First-principles data

PBEsol run on rhombohedral CsLuSe₂ (space group R3̄m) finished: E_form = -1.68 eV atom⁻¹
PBE run on tetragonal TiNbRu₄Al₂ (space group P4/mmm), superlattice period 1 + 1 finished: E_form = -0.67 eV atom⁻¹
SevenNet-l3i5 (machine-learned potential) run on tetragonal Pb₂Sn₂Se₂TeS (space group P4/mmm), superlattice period 3 + 3 finished: E_form = -0.42 eV atom⁻¹
PBEsol run on orthorhombic Mg₃AsP (space group Cmme), superlattice period 1 + 1 finished: E_form = -0.46 eV atom⁻¹
PBE run on trigonal Mg₆O₄SeS (space group P3̄m1), superlattice period 1 + 1 (remark: doubtful: it includes the strain energy of another functional's geometry) finished: E_form = -2.00 eV atom⁻¹
PBE+D3(BJ) run on monoclinic AlVSe₂S₂ (space group Pm), superlattice period 1 + 1 finished: E_form = -0.75 eV atom⁻¹
LDA run on tetragonal La₂SbF₂Br (space group P4mm) (remark: doubtful: it includes the strain energy of another functional's geometry) finished: E_form = -2.77 eV atom⁻¹
MACE-MPA-0 (machine-learned potential) run on CoCuAs2P2 (space group P1), 4 + 4 superlattice (remark: doubtful: it relaxed to a cell whose proportions differ from the given one's by over 8%) finished: E_form = -0.10 eV atom⁻¹
LDA run on trigonal NiCu (space group P3̄m1) (remark: doubtful: it includes the strain energy of another functional's geometry) finished: E_form = 0.07 eV atom⁻¹
PBE run on orthorhombic RbLaHfZrO₆ (space group Amm2), superlattice period 2 + 2 finished: E_form = -3.24 eV atom⁻¹
PET-MAD-S 1.6 (machine-learned potential) run on tetragonal InBSb₂ (space group P4̄m2) finished: E_form = 0.29 eV atom⁻¹
PBEsol run on NbMoCSi (space group P3m1) finished: E_form = -0.26 eV atom⁻¹
PBEsol run on orthorhombic Ti₂Nb₂Si₃Pd (space group Pmmm) finished: E_form = -0.55 eV atom⁻¹
r2SCAN run on trigonal Y₂Au₂SnGe (space group P3m1), superlattice period 1 + 1 finished: E_form = -0.91 eV atom⁻¹
LDA run on tetragonal LiMgAs (space group P4/nmm) (remark: doubtful: it includes the strain energy of another functional's geometry) finished: E_form = -0.72 eV atom⁻¹
SevenNet-0+D3(BJ) (machine-learned potential) run on NaNbO3 (space group Amm2) finished: E_form = -2.46 eV atom⁻¹; vs expt.: NaNbO3 (Pbcm): formation enthalpy = -1315.9 kJ/mol, or -2.7277 eV/atom (298 K)
PBE+D3(BJ) run on trigonal WVSeSTe₂ (space group P3m1), superlattice period 2 + 2 finished: E_form = -0.48 eV atom⁻¹
PBEsol run on trigonal H₂CaCdO₂Cl₂ (space group P3m1), superlattice period 3 + 3 (remark: doubtful: it includes the strain energy of another functional's geometry) finished: E_form = -1.67 eV atom⁻¹
PET-OMat-S (machine-learned potential) run on orthorhombic ZrNbCN (space group Pmm2), superlattice period 4 + 4 finished: E_form = -1.06 eV atom⁻¹
PBEsol run on tetragonal BaSrTiSnO₆ (space group P4/mmm), superlattice period 2 + 2 finished: E_form = -2.75 eV atom⁻¹
r²SCAN+D3(BJ) run on Ti2AgLi (space group P4mm) finished: E_form = 0.00 eV atom⁻¹
SevenNet-l3i5 (machine-learned potential) run on tetragonal strontium magnesium fluoride (space group P4/mmm) finished: E_form = -3.60 eV atom⁻¹
PBEsol run on orthorhombic Fe₂NiPt (space group Pmmm) finished: E_form = -0.12 eV atom⁻¹
PET-OMAD-S (machine-learned potential) run on orthorhombic IrPd (space group Pmmn), superlattice period 2 + 2 finished: E_form = 0.05 eV atom⁻¹